Simulation summary

[DD-r2SCANH+SOC] NbTaK2O6 (No. 44), +1% (010) biaxial strain: calculated direct band gap = 4.314 eV